Formula; Space group; Method; Result
LiCaMoF6; #102; r2SCAN+U; "conduction-band effective mass parallel to the ab plane 3.1 m_0; electron effective mass along c 4.0 m_0"
C24H30CdN4O10S2; #5; r2SCAN+rVV10; electron effective mass along b 1.7 m_0
CsNaCoBr4; P21/m; r2SCAN+U+rVV10; electron effective mass along c 16 m_0
LaY2ScS6; R3; r2SCAN+rVV10; "conduction-band effective mass parallel to the ab plane 1.4 m_0; electron effective mass along c 3.6 m_0"
YRhNpO6; #163; r2SCAN; "conduction-band effective mass parallel to the ab plane 3.7 m_0; electron effective mass along c 16 m_0"
ordered MoSe0.5S1.5; #156; r2SCAN+rVV10; conduction-band effective mass parallel to the ab plane 0.45 m_0
NaCd2AlS4; #121; r2SCAN; "conduction-band effective mass parallel to the ab plane 0.24 m_0; electron effective mass along c 0.26 m_0"
Ra2PbThO6; #148; r2SCAN; "conduction-band effective mass parallel to the ab plane 0.55 m_0; electron effective mass along c 0.54 m_0"
KMg4As3; #166; r2SCAN+rVV10; "conduction-band effective mass parallel to the ab plane 0.22 m_0; electron effective mass along c 0.92 m_0"
MgTi2O4; #1; r2SCAN+U; "conduction-band effective mass at 7° to the b direction 2.8 m_0; electron effective mass at 12° from [1−11] 4.5 m_0; conduction-band effective mass at 20° from the normal to the (001) plane 5.4 m_0"
Ba2TiS4; #11; r2SCAN+rVV10; "electron effective mass along b 1.1 m_0; electron m* at 7° relative to the c axis 1.6 m_0; effective electron mass at 7° to the a* axis 10 m_0"
LiAgPuO4; #74; r2SCAN; electron effective mass along b 3.1 m_0